Simulation summary

* ordered Ge₁.₅Si₂.₅C₃ (P1), S_C defect (site 6 of 6), substitution level 1/12: r²SCAN lattice constant a 3.231 Å, lattice constant b 5.698 Å, lattice constant c 10.27 Å, mean distance from the doped site to its 4 nearest neighbours 2.321 Å, change in volume per atom 4.357 %